Computed values

Crystal  Symmetry  Case  Functional  Remark  Result  experiment
strontium magnesium rhenium oxide (Sr₂MgReO₆)  #225  +1.2% [001]/[110] shear strain  DFT (PBE)  -  DOS within ~0.2 eV of EF 0.368 states/eV per atom; spin polarization ratio near the Fermi energy 75.78 %; maximum site-projected spin moment 0.734 μB; total energy per atom referenced to zero strain 0.436 meV/atom; shear stress 0.929 GPa  -
hafnium molybdenum sulfide (HfMoS₄)  #6  -  DFT-LDA  -  DOS within ~0.2 eV of EF 0.548 states/eV per atom  -
MoO₆S  #123  -  DFT (PBEsol)  doubtful  DOS within ~0.2 eV of EF 0.182 states/eV per atom  -
W3MoIr2Cu2  Pm  -3% biaxial strain in the (010) plane  r2SCAN meta-GGA  -  DOS within ~0.2 eV of EF 0.636 states/eV per atom; total energy per atom referenced to zero strain 51.82 meV/atom; average in-plane normal stress (+ tensile, − compressive) -20.30 GPa  -
CrNbSe4  -  sheet  DFT (PBEsol)  -  DOS within ~0.2 eV of EF 0.437 states/eV per atom; spin polarization ratio near the Fermi energy 12.84 %; maximum site-projected spin moment 2.441 μB  -
Cu3Au-type MnPt₃  -  -  DFT (PBEsol)  -  DOS within ~0.2 eV of EF 0.839 states/eV per atom; mean carrier speed at the Fermi energy 3.793 10⁵ m/s; spin polarization ratio near the Fermi energy 30.49 %; maximum site-projected spin moment 3.597 μB  ordered moment 3.64 μB (Cu3Au type, for Mn, ordered state)
BrN₂ScV₂  #187  under uniaxial strain of +1.5% in the [11̄00] direction  DFT (PBEsol)  -  DOS within ~0.2 eV of EF 0.703 states/eV per atom; total energy per atom referenced to zero strain 2.237 meV/atom; stress along the uniaxial loading direction (positive for tension) 3.757 GPa  -
PtOTe  P3m1  -  LAK  doubtful  DOS within ~0.2 eV of EF 0.058 states/eV per atom  -
intermetallic Al₂Cu  #164  ε_biax = +2% in the (0001) plane  DFT (PBE)  -  DOS within ~0.2 eV of EF 0.238 states/eV per atom  -
yttrium monotelluride (YTe)  #187  ε_biax = +2.25% in the (0001) plane, all other strains zero  SCAN  -  DOS within ~0.2 eV of EF 1.342 states/eV per atom; mean carrier speed at the Fermi energy 2.745 10⁵ m/s; total energy per atom referenced to zero strain 11.02 meV/atom; average in-plane normal stress (+ tensile, − compressive) 2.804 GPa  -
Zr2Fe  I4/mcm  +1% uniaxial strain along [100]  DFT (PBEsol)  -  DOS within ~0.2 eV of EF 1.017 states/eV per atom; total energy per atom referenced to zero strain 0.426 meV/atom; stress along the uniaxial loading direction (positive for tension) 0.688 GPa  -
cobalt nickel silicide (Co₂NiSi₆)  #139  -  r2SCAN meta-GGA  -  DOS within ~0.2 eV of EF 0.223 states/eV per atom  -
ordered W₀.₂₅Mo₀.₇₅  #10  under uniaxial strain of +2.4% in the [001] direction  r2SCAN meta-GGA  -  DOS within ~0.2 eV of EF 0.512 states/eV per atom; mean carrier speed at the Fermi energy 7.597 10⁵ m/s; stress along the uniaxial loading direction (positive for tension) 7.880 GPa  -
ordered Sr₀.₅Ca₀.₅CuBi₂  #99  -  DFT-LDA  doubtful  DOS within ~0.2 eV of EF 0.428 states/eV per atom  -
ZrTiN2  P-3m1  -  DFT (PBEsol)  -  DOS within ~0.2 eV of EF 0.423 states/eV per atom; mean carrier speed at the Fermi energy 3.668 10⁵ m/s  -
intermetallic TlGaBi₂  #123  -  DFT (PBEsol)  -  DOS within ~0.2 eV of EF 0.450 states/eV per atom  -
rutile molybdenum dioxide  #136  under uniaxial strain of -1% in the [110] direction  DFT-LDA  -  DOS within ~0.2 eV of EF 0.745 states/eV per atom; spin polarization ratio near the Fermi energy 25.37 %; maximum site-projected spin moment 1.358 μB  -
V3Pb  P63/mmc  -  rSCAN  -  DOS within ~0.2 eV of EF 1.172 states/eV per atom  -
intermetallic NiIn₃  #194  -  DFT (PBE)  doubtful  DOS within ~0.2 eV of EF 0.447 states/eV per atom  -
hafnium zirconium niobium nitride (Hf₂ZrNb₂N₅)  #160  under uniaxial strain of +3.6% in the [112̄0] direction  BLYP  -  DOS within ~0.2 eV of EF 0.343 states/eV per atom  -
L12 Ir₃Ta  -  ε_biax = +2.25% in the (001) plane  SCAN  -  DOS within ~0.2 eV of EF 0.327 states/eV per atom; mean carrier speed at the Fermi energy 6.527 10⁵ m/s; total energy per atom referenced to zero strain 29.27 meV/atom; average in-plane normal stress (+ tensile, − compressive) 14.20 GPa  -
thallium indium arsenide (TlInAs₂)  #123  -  r2SCAN meta-GGA  -  DOS within ~0.2 eV of EF 0.383 states/eV per atom; mean carrier speed at the Fermi energy 8.093 10⁵ m/s  -
titanium vanadium oxide (TiVO₄)  #44  -  AM05  -  DOS within ~0.2 eV of EF 0.524 states/eV per atom; spin polarization ratio near the Fermi energy 91.04 %; maximum site-projected spin moment 0.938 μB  -
intermetallic TiW₂Ta₂  #8  under uniaxial strain of -3.6% in the [001] direction  DFT (PBE)  -  DOS within ~0.2 eV of EF 1.114 states/eV per atom; total energy per atom referenced to zero strain 15.94 meV/atom; stress along the uniaxial loading direction (positive for tension) -8.549 GPa  -